Calculated properties

Compound & Space group & System & Method & Remark & Substitution energy E_sub [eV] \\
\hline
Hf2Se3Te & No. 156 & As_Se (site 3 of 3), substitution level 1/12 & DFT-LDA & doubtful: it includes the strain energy of another functional's geometry & 1.76 \\
ZrSnS4 & No. 164 & Se_S (site 2 of 4), substitution level 1/24 & SevenNet-l3i5+D3(BJ) (machine-learned potential) & - & 0.29 \\
AuAgIn & F-43m & Mg substituting for In, 1 in 8 & DFT (PBEsol) & - & -0.25 \\
rock-salt lead selenide & - & Bi_Se, substitution level 1/16 & DFT-LDA & doubtful: it includes the strain energy of another functional's geometry & 2.07 \\
3C-SiC & F-43m & In substituting for Si, 1 in 27 & SevenNet-l3i5 (machine-learned potential) & - & 3.45 \\
Ge5Si7 & No. 156 & Ga_Si (site 6 of 7), substitution level 1/21 & SevenNet-l3i5 (machine-learned potential) & - & 0.08 \\
Mg2C2O3Se3 & C2 & P substituting for O (3-fold site), 1 in 9 & DFT-LDA & doubtful: it includes the strain energy of another functional's geometry & 5.26 \\
HfZrSeTe3 & No. 156 & Br_Te (site 2 of 6), substitution level 1/18 & DFT-LDA & doubtful: it includes the strain energy of another functional's geometry & -1.05 \\